{"compound": "C2H10N2Te5", "space_group": "P21212, no. 18", "method": "rVV10", "N(E) within ~0.4 eV of EF [states/eV per atom]": 0.167}
{"compound": "Ni3AuSn2", "space_group": "P63/mmc, no. 194", "system": "(0001) plane strained biaxially by +1.5%", "method": "DFT (PBEsol)", "N(E) within ~0.4 eV of EF [states/eV per atom]": 0.550, "ΔE vs. the undeformed cell [meV atom⁻¹]": 6.315, "average in-plane stress (σxx + σyy)/2 (tensile > 0) [GPa]": 4.054}
{"compound": "Cu2C3S3", "space_group": "P-1, no. 2", "method": "WC", "N(E) within ~0.4 eV of EF [states/eV per atom]": 0.236}
{"compound": "TiCu3Al8", "space_group": "C222, no. 21", "system": "at 12 GPa", "method": "revTPSS", "N(E) within ~0.4 eV of EF [states/eV per atom]": 0.374}